Simulation summary

3C-SiC (space group F-43m), vacancy of C next to interstitial H, 3C polytype, charge 0, spin 1/2, about C2v symmetry, nucleus: C with 4 Si at 1.88 to 1.89 Å, 4.7 Å from the atom with the most spin, mean of 2 alike by HSE => isotropic ¹³C hyperfine coupling constant 7.94 MHz, dipolar part of the ¹³C hyperfine interaction, (A∥ − A_iso)/2 1.23 MHz, Voronoi spin population of the atom 0.012 electrons, s-orbital spin population in the atom's PAW sphere 0.001 electrons, atomic p spin population ρp (PAW sphere) 0.006 electrons